compound; system; functional; remark; result
otherwise hydrogen-saturated 2×1 silicon (001) surface; band of the C-C stretch of CH bonded to C and Si (one mode per cell) at the reacting site after the step C2H2(g) → C2H2* (at the two atoms of one dimer (bare Si and bare Si)), 2.4 nm² supercell; DFT (PBEsol); the product may have lower forms; bond length averaged over the stretching bonds 1.356 Å
α-cristobalite SiO2(101) surface with 4.9 single silanol groups per nm²; "band of the C-C stretch of CH2 bonded to C and Si (mixed with the C-C stretch of CH3 bonded to C; skeletal bend at Si bonded to C and three O; the higher in wavenumber of 2 such; one mode per cell) at the reacting site after the step O-H* + Si(nPr)(OMe)3 → O-Si(nPr)(OMe)2* + MeOH, 1.6 nm² supercell"; r2SCAN+rVV10; the product may have lower forms; "bond length averaged over the stretching bonds 1.538 Å; Cartesian IFC between the bonded atoms in the bond direction 16.3 eV/Å²; fraction of the band's vibrational character from the assigned motion 28 %"